Calculated properties

ωB97M-V//ωB97X-D3(BJ) gives the gas-phase dissociative ionization e⁻ + RuCp(allyl)(CO) → Ru(allyl)(CO)⁺ + Cp + 2 e⁻ (remark: not checked against measurements) a thermodynamic energy threshold E_thr at 0 K of 11.25 eV. ωB97M-V//ωB97X-D3(BJ) gives the gas-phase dissociative ionization e⁻ + TiCl2(NH2) → TiCl(NH2)⁺ + Cl + 2 e⁻ (remark: not checked against measurements) a thermodynamic energy threshold E_thr at 0 K of 11.96 eV.